MgO₆Sn₅ (space group P4mm, tetragonal), +0.75% biaxial strain in the (001) plane; CHGNet 0.3.0+D3(BJ) (machine-learned potential); strain energy 0.585 meV/atom; average in-plane stress (σxx + σyy)/2 (tensile > 0) 0.812 GPa
ordered W₀.₂₅Mo₀.₇₅Te₂ (space group Pmm2, orthorhombic), +2% biaxial strain in the (010) plane; rVV10; strain energy 8.715 meV/atom; average in-plane stress (σxx + σyy)/2 (tensile > 0) 2.558 GPa
Ag₃Pd (space group I4/mmm, tetragonal), -1.5% uniaxial strain along [001]; EAM (force field); strain energy 0.625 meV/atom; σ (uniaxial, tension positive) -0.807 GPa
MoSi₆VW (space group Fmm2, orthorhombic), +4.5% shear strain between [100] and [010]; PET-MAD-S 1.6 (machine-learned potential); strain energy 17.44 meV/atom; shear stress 9.458 GPa
GeN₄Si₂ (space group P2₁/m, monoclinic), -1.2% biaxial strain in the (001) plane; PET-MAD-S 1.6 (machine-learned potential); strain energy 4.146 meV/atom; average in-plane stress (σxx + σyy)/2 (tensile > 0) -5.198 GPa
ordered GaAs₀.₆Sb₀.₄ (space group R3m, rhombohedral), +1% biaxial strain in the (0001) plane; DFT (PBE); strain energy 1.718 meV/atom; average in-plane stress (σxx + σyy)/2 (tensile > 0) 1.121 GPa
Cu4In3AlO8 (space group C2/m), +1.5% biaxial strain in the (001) plane, other dimensions held; DFT (PBEsol); strain energy 6.083 meV/atom; average in-plane stress (σxx + σyy)/2 (tensile > 0) 5.296 GPa
NaLaZr2O6 (space group I-42m), -1% biaxial strain in the (001) plane; PET-MAD-S 1.6+D3(BJ) (machine-learned potential); strain energy 2.526 meV/atom; average in-plane stress (σxx + σyy)/2 (tensile > 0) -3.090 GPa
CeCoFeGe₂ (space group I4̄m2, tetragonal), -1% biaxial strain in the (001) plane; PET-OMat-S (machine-learned potential); strain energy 2.229 meV/atom; average in-plane stress (σxx + σyy)/2 (tensile > 0) -2.168 GPa
Cs3BrI2 (space group I4/mmm), -1.5% biaxial strain in the (001) plane; DFT (PBEsol); strain energy 2.325 meV/atom; average in-plane stress (σxx + σyy)/2 (tensile > 0) -0.472 GPa
GeSiSn (space group Imm2, orthorhombic), +3% uniaxial strain along [100]; DFT (PBEsol); strain energy 5.943 meV/atom; σ (uniaxial, tension positive) 2.542 GPa
ε-iron monosilicide (space group P2₁3, cubic), +2% biaxial strain in the (111) plane; r2SCAN+rVV10; strain energy 13.70 meV/atom; average in-plane stress (σxx + σyy)/2 (tensile > 0) 10.07 GPa
TaWN2 (space group P3m1), +1.6% biaxial strain in the (0001) plane, other dimensions held; PET-OMAD-S (machine-learned potential); strain energy 10.16 meV/atom; average in-plane stress (σxx + σyy)/2 (tensile > 0) 8.062 GPa
MgScPtSi (space group P63mc), -1.5% uniaxial strain along [1-100]; PET-MAD-S 1.6 (machine-learned potential); strain energy 1.916 meV/atom; σ (uniaxial, tension positive) -2.357 GPa
IrRh2Al3 (space group C2/m), -3.6% biaxial strain in the (001) plane; DFT (PBEsol) (remark: doubtful); strain energy 52.77 meV/atom
monoclinic zirconium(IV) oxide (space group P2₁/c, monoclinic), +0.8% biaxial strain in the (010) plane; DFT (PBEsol); strain energy 1.036 meV/atom; average in-plane stress (σxx + σyy)/2 (tensile > 0) 1.909 GPa